1. melt-quenched amorphous Se₀.₄Ge₀.₂₇S₀.₂Sb₀.₁₃: r2SCAN+rVV10 (remark: a learned potential made the glass) ρ 4.264 g/cm³, elastic modulus (E) 21.6 GPa, mean coordination 2.68, mean bond distance 2.425 Å, formation energy -0.200 eV/atom
2. a-Co₀.₆₄B₀.₂₆Ta₀.₁: r2SCAN (remark: a learned potential made the glass) ρ 9.694 g/cm³, mean coordination 12.0, mean bond distance 2.419 Å, formation energy -0.0517 eV/atom
3. melt-quenched amorphous Nb₀.₃₇Ga₀.₀₇Te₀.₅₆Ox: r2SCAN+rVV10 (remark: a learned potential made the glass) ρ 5.036 g/cm³, elastic modulus (E) 58.2 GPa, average cation coordination number 4.60, mean bond distance 1.949 Å, formation energy -1.86 eV/atom
4. melt-quenched amorphous silicon magnesium oxynitride (Si₀.₉Mg₀.₁O₁.₇₃₄N₀.₁₁₁): a learned potential ρ 2.333 g/cm³, atomic density (N) 70.11 atoms/nm³, average cation coordination number 4.043
5. melt-quenched amorphous In₀.₆₃Mg₀.₂₆Sn₀.₁₁Ox: r2SCAN+rVV10 (remark: a learned potential made the glass) ρ 6.065 g/cm³, elastic modulus (E) 115 GPa, average cation coordination number 5.44, mean bond distance 2.116 Å, formation energy -2.02 eV/atom
6. melt-quenched amorphous La₀.₆₈Si₀.₃₂Ox: r2SCAN+rVV10 (remark: a learned potential made the glass) ρ 5.330 g/cm³, elastic modulus (E) 76.2 GPa, average cation coordination number 6.09, mean bond distance 2.326 Å, formation energy -3.55 eV/atom
7. melt-quenched amorphous zinc indium tin oxide (In/(Zn+In+Sn) = 0.24, Sn/(Zn+In+Sn) = 0.09): r2SCAN+rVV10 (remark: a learned potential made the glass) ρ 6.047 g/cm³, elastic modulus (E) 96.6 GPa, average cation coordination number 4.62, mean bond distance 2.043 Å, formation energy -1.62 eV/atom
8. melt-quenched amorphous Ti₀.₆₁Hf₀.₁₉Nb₀.₁₅Ga₀.₀₅Ox: r2SCAN+rVV10 (remark: a learned potential made the glass) ρ 5.372 g/cm³, elastic modulus (E) 133 GPa, average cation coordination number 5.92, mean bond distance 1.993 Å, formation energy -3.25 eV/atom
9. amorphous Si69Ta31 oxynitride with 14% N: a learned potential ρ 3.915 g/cm³, atomic density (N) 66.34 atoms/nm³, average cation coordination number 4.321
10. amorphous Co58Nb16Si16B10: r2SCAN (remark: a learned potential made the glass) ρ 7.899 g/cm³, mean coordination 12.0, mean bond distance 2.530 Å, formation energy -0.138 eV/atom
11. melt-quenched amorphous SnSiOx (Sn:Si = 70:30): r2SCAN+rVV10 (remark: a learned potential made the glass) ρ 5.284 g/cm³, elastic modulus (E) 99.2 GPa, average cation coordination number 5.21, mean bond distance 1.959 Å, formation energy -2.05 eV/atom
12. a-Co₀.₈B₀.₁₄C₀.₀₆: r2SCAN (remark: a learned potential made the glass) ρ 8.390 g/cm³, mean coordination 11.9, mean bond distance 2.399 Å, formation energy 0.116 eV/atom
13. amorphous Si52Al48 oxide: a learned potential ρ 2.455 g/cm³, atomic density (N) 73.25 atoms/nm³, average cation coordination number 4.137
14. melt-quenched amorphous HfSiZrOx (Hf:Si:Zr = 59:30:11): r2SCAN+rVV10 (remark: a learned potential made the glass) ρ 6.790 g/cm³, elastic modulus (E) 119 GPa, average cation coordination number 5.66, mean bond distance 2.011 Å, formation energy -3.47 eV/atom
15. amorphous molybdenum-zirconium (50 at.% Mo and 50 at.% Zr): r2SCAN (remark: a learned potential made the glass) ρ 7.984 g/cm³, mean coordination 12.7, mean bond distance 3.052 Å, formation energy 0.159 eV/atom
16. melt-quenched amorphous hafnium scandium oxynitride (Hf₀.₆₉Sc₀.₃₁O₁.₂₇₄N₀.₃₈₁): r2SCAN+rVV10 (remark: a learned potential made the glass) ρ 8.145 g/cm³, elastic modulus (E) 152 GPa, average cation coordination number 5.98, mean bond distance 2.121 Å, formation energy -3.25 eV/atom
17. melt-quenched amorphous zinc indium oxide (In/(Zn+In) = 0.4): r2SCAN+rVV10 (remark: a learned potential made the glass) ρ 6.164 g/cm³, elastic modulus (E) 96.1 GPa, average cation coordination number 4.64, mean bond distance 2.060 Å, formation energy -1.64 eV/atom
18. melt-quenched amorphous indium tin gallium oxide (Sn/(In+Sn+Ga) = 0.35, Ga/(In+Sn+Ga) = 0.14): r2SCAN+rVV10 (remark: a learned potential made the glass) ρ 6.540 g/cm³, elastic modulus (E) 118 GPa, average cation coordination number 5.59, mean bond distance 2.094 Å, formation energy -1.80 eV/atom
19. melt-quenched amorphous Se₀.₅₅₅As₀.₂₄Ge₀.₁₁₅Ga₀.₀₉: a learned potential ρ 4.346 g/cm³, atomic density (N) 34.24 atoms/nm³, mean coordination number ⟨r⟩ 2.726
20. melt-quenched amorphous germanium-arsenic-tellurium (30 at.% Ge, 10 at.% As and 60 at.% Te): r2SCAN+rVV10 (remark: a learned potential made the glass) ρ 5.295 g/cm³, elastic modulus (E) 21.7 GPa, mean coordination 2.72, mean bond distance 2.650 Å, formation energy 0.0643 eV/atom
21. melt-quenched amorphous Hf₀.₆₅Ba₀.₃₅Ox: r2SCAN+rVV10 (remark: a learned potential made the glass) ρ 7.738 g/cm³, elastic modulus (E) 87.3 GPa, average cation coordination number 6.47, mean bond distance 2.368 Å, formation energy -3.59 eV/atom
22. melt-quenched amorphous Se₀.₅₈As₀.₂₆Ge₀.₁₆: r2SCAN+rVV10 (remark: a learned potential made the glass) ρ 4.316 g/cm³, elastic modulus (E) 15.7 GPa, mean coordination 2.58, mean bond distance 2.410 Å, formation energy -0.108 eV/atom
23. melt-quenched amorphous silicon aluminum scandium yttrium oxynitride (Si₀.₄₅Al₀.₂₉Sc₀.₂Y₀.₀₆O₁.₅₇₄N₀.₁): a learned potential ρ 2.953 g/cm³, atomic density (N) 77.49 atoms/nm³, average cation coordination number 4.574
24. a-Mo₀.₇₅Cu₀.₁₅Hf₀.₁: r2SCAN (remark: a learned potential made the glass) ρ 10.32 g/cm³, mean coordination 12.7, mean bond distance 2.865 Å, formation energy 0.280 eV/atom
25. melt-quenched amorphous Sn₀.₅₁Si₀.₂₆Zn₀.₁₂Ga₀.₁₁Ox: r2SCAN+rVV10 (remark: a learned potential made the glass) ρ 5.195 g/cm³, elastic modulus (E) 110 GPa, average cation coordination number 5.04, mean bond distance 1.949 Å, formation energy -2.05 eV/atom
26. melt-quenched amorphous Te₀.₇₃In₀.₁₄S₀.₀₈Sb₀.₀₅: r2SCAN+rVV10 (remark: a learned potential made the glass) ρ 5.677 g/cm³, elastic modulus (E) 22.0 GPa, mean coordination 2.78, mean bond distance 2.820 Å, formation energy -0.0850 eV/atom
27. amorphous Bi25Hf6Si5Te64 oxide: r2SCAN+rVV10 (remark: a learned potential made the glass) ρ 6.334 g/cm³, elastic modulus (E) 45.2 GPa, average cation coordination number 4.56, mean bond distance 2.078 Å, formation energy -1.42 eV/atom
28. melt-quenched amorphous In₀.₆₆Si₀.₂₆Ga₀.₀₈Ox: r2SCAN+rVV10 (remark: a learned potential made the glass) ρ 5.615 g/cm³, elastic modulus (E) 98.0 GPa, average cation coordination number 5.13, mean bond distance 2.032 Å, formation energy -2.14 eV/atom
29. melt-quenched amorphous Hf₀.₆₄Mg₀.₃Al₀.₀₆Ox: r2SCAN+rVV10 (remark: a learned potential made the glass) ρ 7.758 g/cm³, elastic modulus (E) 143 GPa, average cation coordination number 5.77, mean bond distance 2.073 Å, formation energy -3.51 eV/atom
30. amorphous Co63Fe27Nb10: r2SCAN (remark: a learned potential made the glass) ρ 8.549 g/cm³, mean coordination 12.7, mean bond distance 2.580 Å, formation energy 0.0720 eV/atom
31. melt-quenched amorphous La₀.₇₃Al₀.₂Hf₀.₀₇Ox: r2SCAN+rVV10 (remark: a learned potential made the glass) ρ 5.983 g/cm³, elastic modulus (E) 82.4 GPa, average cation coordination number 6.01, mean bond distance 2.349 Å, formation energy -3.63 eV/atom
32. a-Zr₀.₅₇Ti₀.₄₃: r2SCAN (remark: a learned potential made the glass) ρ 5.814 g/cm³, mean coordination 12.0, mean bond distance 3.070 Å, formation energy 0.140 eV/atom